Simulation summary

DFT (r2SCAN) run on cuprite Cu₂O, complex formed by an O vacancy and O-site N, charge state -1 (remark: the vacancy's electrons may be shared out unevenly) finished: Q_Cu (Bader, single atom at r = 4.7 Å from the defect centre) = 0.56 e, Q_O (Bader, single atom at r = 5.2 Å from the defect centre) = -1.11 e
DFT (r2SCAN) run on Ti₃SiC₂ (P6₃/mmc), Cu diffusing by the vacancy mechanism, on the Si sublattice, in a pair with one Si vacancy finished: q_Bader(Cu) at the transition state = -0.84 e, m_Cu at the TS = 0.0 μB, relaxation volume at the saddle point = 3.9 Å^3, closest Cu-Ti contact in the saddle-point configuration = 2.69 Å, closest Cu-Si contact in the saddle-point configuration = 2.74 Å
r2SCAN on r2SCAN+rVV10 geometries run on bare (111)-oriented copper surface, surface Cu atom (bonded to 9 Cu, and to Cl of the adsorbate; level with the adsorbate-free surface's top heavy atom; one of 3 alike) beside adsorbed atomic Cl, surface coverage 1.14 nm⁻² finished: net Bader charge of the copper atom in the ground state = 0.13 e, net Bader charge of the core-ionized copper atom, core-hole charge included = 0.63 e
r2SCAN+rVV10 run on one Cu atom on free-standing monolayer 1H-MoS2 with one S vacancy in the upper face, at 6% biaxial tension, where it lands from above finished: net Bader charge of Cu = 0.03 e, μ_Cu (Hirshfeld) = 0.10 μB, net spin moment = 1 μB, shortest Cu–Mo interatomic distance = 2.60 Å
DFT (r2SCAN) run on single Cu atom inserted into an organosilicate glass network (SiCOH) with a 2:3 ratio of methyl groups to Si atoms, charge state q = -1, lowest-energy site per supercell, averaged over supercells (remark: the glass is a bond-switching model) finished: net Bader charge of Cu = 0.22 e, net spin moment = 0 μB
r2SCAN+rVV10 run on single Cu atom on unsupported pristine single-layer graphene at 6% equibiaxial tensile strain, where the adatom comes to rest finished: net Bader charge of Cu = 0.21 e, shortest Cu–C interatomic distance = 2.08 Å
DFT (r2SCAN) run on Pt (Fm3̄m), copper on the platinum sublattice at the γus configuration for (111) slip by 1/6[112̄] finished: Bader charge of Cu at the site nearest the fault plane = 0.48 e, distance between copper and its closest atom, for Cu on the site nearest the fault plane = 2.735 Å, Bader charge of Cu far from the fault = 0.48 e, shortest interatomic distance to Cu at a site far from the fault = 2.742 Å, V_rel (far from the fault) = -3.2 Å^3
DFT (r2SCAN) run on an extra Cu atom in amorphous SiO2 of low density, charge +1, mean over cells (remark: the glass is a bond-switching model) finished: Bader charge of Cu in the initial state of the migration = 0.74 e, initial-state total magnetic moment for migration = 0 μB, Cu nearest-neighbor distance before migration = 1.93 Å, host strain energy at the start of the migration path = 0.54 eV